Simulation summary

At the HSE06 level, C on O's site in tetragonal BaTiO3 (P4mm) (on the 2c site with 2 Ti neighbours at a mean 1.99 Å) (remark: the perfect host is probably unstable at 0 K) shows a d_min(C–O), q = +4 of 1.26 Å, a magnitude of the C displacement from its lattice site for defect charge +4 of 0.97 Å, a d_min(C–Ti), q = -2 of 1.89 Å and a magnitude of the C displacement from its lattice site for defect charge -2 of 0.02 Å.

According to r2SCAN+rVV10, two-layer PtS2 with antiparallel alignment and atomic planes ordered AbC AcB from bottom to top (out-of-plane pressure of 8 GPa, stacking labeled bottom to top, anions in uppercase) (remark: not checked against measurements) has a valence-band maximum (VBM) energy referenced to the upper vacuum level, at a fraction 0.20 of the path from Γ to K of -5.698 eV, a share of the VBM partial charge density in layer 1 from the bottom of 56 %, a share of the VBM partial charge density in layer 2 from the bottom of 44 %, a conduction-band minimum E_CBM at fractional position 0.50 along Γ→M, with the vacuum level above set to zero of -4.682 eV, a contribution of layer 1 from the bottom to the conduction band minimum of 40 % and a contribution of layer 2 from the bottom to the conduction band minimum of 60 %.

At the r2SCAN on HSE06 geometries level, an Y-on-In substitution in c-indium(III) oxide (charge +1, spin 1/2, on the In site with 6 O at a mean 2.19 Å, about C2 symmetry, nucleus: In with 6 O at 2.12 to 2.26 Å, 2.26 Å from the atom with the most spin, mean of 2 alike) (remark: the isotropic part lacks core polarization) shows an isotropic part of the ¹¹⁵In hyperfine interaction of -51.6 MHz and an axial hyperfine parameter b for indium-115 (with A∥ = a + 2b) of -1.38 MHz.

At the r2SCAN+rVV10 level, the reaction Si-O + H2O → Si-OH + H-O of one molecule with one Si-O bond in amorphous silicon oxycarbide with 9% C and no H (modelled as Si42C10O64) (at one 1.68 Å bond picked for a low transition state and for a low product, with the attacked Si bonded to 3 O and 1 C, and the leaving O to 2 Si at an angle of 125° to the bond, with the molecule beside it, before it reacts) (remark: the glass is a bond-switching model) shows a QTAIM charge of the attacked Si center of 3.14 e, a net Bader charge on the departing O of -1.62 e, a Bader charge of the molecule-derived O of -1.22 e and a q_Bader(transferred H) of 0.62 e.

According to rev-vdW-DF2//r2SCAN+rVV10, the reaction Zr(CF3COO)2* + F* + CF3COOH(g) → Zr(CF3COO)3* + HF(g) at a top Zr atom (originally bonded to 6 F) on (100) surface of β-ZrF4 (A = 1.54 nm² per surface cell) (remark: not checked against measurements) has a ligand uptake energy (negative = exothermic) of -0.08 eV.

At the r2SCAN level, In4PbBi3 (I4/mcm) (remark: without dispersion, so weakly bound layers or chains may lie too far apart) shows a cell parameter a of 8.473 Å and a c lattice constant of 13.286 Å.

According to r2SCAN, a Co-vacancy complex in 3C-elemental silver (in the lowest-energy configuration along its migration path) (remark: a rival form or path lies close; the same calculation in PBEsol missed its lab check) has a lowest principal elastic dipole moment (positive sign: defect expands the lattice) of -6.6 eV, a median of the three elastic dipole tensor eigenvalues (positive when the crystal tends to expand) of -6.5 eV and a largest principal value of the elastic dipole tensor (positive for lattice expansion) of -6.5 eV.

At the PBEsol on r2SCAN+rVV10 geometries level, the RuO2/GaN/RuO2 stack in short circuit ((0001)-oriented wurtzite film, O-terminated (101) electrodes) (8 cation layers, rutile RuO2 strained to match the film, single-domain state) (remark: the same calculation in r2SCAN+rVV10 missed its lab check; the electrode is strained by up to 5.2%; an electrode reconstructed; an interface reacted; includes any change in the interface's bonding) shows a Δφ_Bn on switching P from pointing toward the electrode to pointing away from it of 0.71 eV.